Computed values

Ni7PdGe7Si in Pm (under biaxial strain of +1.6% in the (001) plane) was studied in GGA-PBEsol, where its calculated band gap equals 0.0 eV.
Within CHGNet 0.3.0 (machine-learned potential), Ga3AsP2O12 in C2 (under biaxial strain of +1.6% in the (001) plane) is found to have a volume of 14 Å³ per atom.